First-principles data

K2SnPbF6 in Pm / DFT (r2SCAN) / mean electronic relative permittivity 2.506 / long-wavelength refractive index (mean over directions) 1.583